Calculated properties

| Compound | Case | Functional | Remark | Result |
|---|---|---|---|---|
| amorphous In-Zn oxide (In:Zn = 1:2) | O atom (bonded to 1 In and 3 Zn; 3.09 Å from the defect) at an O vacancy holding one H (charge -1; as H on metal; the missing O was bonded to 4 Zn; nearest metals Zn at 1.6 Å, Zn at 1.6 Å, Zn at 1.8 Å, Zn at 2.1 Å and Zn at 3.3 Å) | r²SCAN | such values missed their lab check; a learned potential made the glass; it may ionize in a larger cell; metals trap two of the electrons, and in HSE06 such forms are almost never as stable as charge +1 | electric quadrupole coupling constant C_Q of the O-17 nucleus 3.59 MHz; quadrupole asymmetry parameter η 0.55 |
| amorphous In-Ga oxide (In:Ga = 1:5) | O atom (bonded to 3 Ga; 3.14 Å from the defect) at an O vacancy with two H 4.0 and 5.8 Å away (charge +2; as one H on metal and a hydroxyl; the missing O was bonded to 3 Ga; the metals nearest to the vacant site are Ga at 2.1 Å, Ga at 2.2 Å, Ga at 2.6 Å, Ga at 2.8 Å and Ga at 3.0 Å) | r²SCAN | such values missed their lab check; a learned potential made the glass; includes a lasting rearrangement of the glass | electric quadrupole coupling constant C_Q of the O-17 nucleus 4.93 MHz; quadrupole asymmetry parameter η 0.48 |
| amorphous InGaZnO_x (In/Ga/Zn molar ratio 1/2/1) | O atom (bonded to 1 In, 1 Ga and 1 Zn; 3.26 Å from the defect) at interstitial H (charge -1; as H on metal; nearest metals Zn at 1.6 Å, Zn at 1.8 Å, Zn at 2.9 Å, In at 3.3 Å and Ga at 3.5 Å) | r²SCAN | such values missed their lab check; a learned potential made the glass; usually not the lowest form at this charge; includes a lasting rearrangement of the glass | electric quadrupole coupling constant C_Q of the O-17 nucleus 4.20 MHz; quadrupole asymmetry parameter η 0.31 |
| amorphous In-Zn oxide (In:Zn = 1:1) | O atom (bonded to 2 In and 2 Zn; 2.75 Å from the defect) at an O vacancy (charge +2; the missing O was bonded to 2 In and 2 Zn; nearest metals In at 2.2 Å, Zn at 2.3 Å, Zn at 2.5 Å, In at 2.7 Å and Zn at 2.9 Å) | HSE06 on r2SCAN geometries | such values missed their lab check; a learned potential made the glass; includes a lasting rearrangement of the glass | electric quadrupole coupling constant C_Q of the O-17 nucleus 3.53 MHz |
| amorphous In-Ga oxide (In:Ga = 2:1) | O atom (bonded to 3 In and 1 Ga at 1.83 to 2.45 Å), defect-free, quenched sample 7 | r2SCAN with semicore states | such values missed their lab check; a learned potential made the glass | electric quadrupole coupling constant C_Q of the O-17 nucleus 2.82 MHz |
| In2O3 in the amorphous state | O atom (bonded to 3 In; 3.23 Å from the defect) at an O vacancy with one H 2.6 Å away (charge -1; as H on metal; the missing O was bonded to 4 In; the metals nearest to the vacant site are In at 1.8 Å, In at 2.1 Å, In at 2.3 Å, In at 3.0 Å and In at 3.9 Å) | HSE06 on r2SCAN geometries | such values missed their lab check; a learned potential made the glass; it may ionize in a larger cell; metals trap two of the electrons, and in HSE06 such forms are almost never as stable as charge +1 | electric quadrupole coupling constant C_Q of the O-17 nucleus 4.20 MHz |
| amorphous In-Ga-Zn oxide (In:Ga:Zn = 3:2:1) | O atom (bonded to 2 In and 1 Ga; 2.75 Å from the defect) at an O vacancy holding two H (charge 0; as two H on metals; the missing O was bonded to 3 In and 1 Ga; nearest metals In at 2.1 Å, Ga at 2.2 Å, In at 2.4 Å, In at 2.4 Å and Ga at 3.7 Å) | LAK on r2SCAN geometries | such values missed their lab check; a learned potential made the glass | electric quadrupole coupling constant C_Q of the O-17 nucleus 4.73 MHz |
| a-GaZnO (Ga:Zn = 1:2) | O atom (bonded to 1 Ga and 3 Zn; 3.22 Å from the defect) at an O vacancy with one H 2.1 Å away (charge +1; as H on metal; the missing O was bonded to 3 Ga; the metals nearest to the vacant site are Ga at 1.9 Å, Ga at 2.2 Å, Ga at 2.4 Å, Zn at 2.6 Å and Zn at 2.7 Å) | LAK on r2SCAN geometries | such values missed their lab check; a learned potential made the glass | electric quadrupole coupling constant C_Q of the O-17 nucleus 3.37 MHz |
| amorphous Ga-Zn oxide (Ga:Zn = 2:1) | O atom (bonded to 2 Ga and 1 Zn; 3.73 Å from the defect) at an O vacancy (charge +2; the missing O was bonded to 3 Ga; nearest metals Ga at 2.5 Å, Ga at 3.3 Å, Zn at 3.3 Å, Zn at 3.4 Å and Ga at 3.5 Å) | LAK on r2SCAN geometries | such values missed their lab check; a learned potential made the glass; includes a lasting rearrangement of the glass | electric quadrupole coupling constant C_Q of the O-17 nucleus 5.64 MHz |
| amorphous In-Ga-Zn oxide (In:Ga:Zn = 2:3:1) | O atom (bonded to 1 In and 2 Ga; 3.87 Å from the defect) at interstitial H (charge -1; as H on metal; nearest metals In at 1.9 Å, In at 1.9 Å, In at 2.8 Å, Ga at 3.0 Å and Ga at 3.1 Å) | r²SCAN | such values missed their lab check; a learned potential made the glass; usually not the lowest form at this charge; includes a lasting rearrangement of the glass; the sign means little, as η is near 1 | electric quadrupole coupling constant C_Q of the O-17 nucleus 2.95 MHz; quadrupole asymmetry parameter η 0.90 |
| amorphous In-Ga-Zn oxide (In:Ga:Zn = 5:1:3) | O atom (bonded to 3 In and 1 Zn; 3.38 Å from the defect) at an O vacancy holding one H (charge +1; as H on metal; the missing O was bonded to 2 In and 2 Zn; nearest metals Zn at 1.9 Å, Zn at 2.0 Å, In at 2.2 Å, In at 2.4 Å and Ga at 3.3 Å) | LAK on r2SCAN geometries | such values missed their lab check; a learned potential made the glass | electric quadrupole coupling constant C_Q of the O-17 nucleus 2.17 MHz |
| amorphous InGaZnO_x (In/Ga/Zn molar ratio 10/1/1) | O atom (bonded to 2 In and 1 Ga; 2.90 Å from the defect) at an O vacancy (charge 0; the missing O was bonded to 2 In and 1 Ga; nearest metals Ga at 1.5 Å, In at 1.6 Å, In at 2.3 Å, In at 3.2 Å and In at 3.5 Å) | r²SCAN | such values missed their lab check; a learned potential made the glass | electric quadrupole coupling constant C_Q of the O-17 nucleus 5.02 MHz; quadrupole asymmetry parameter η 0.30 |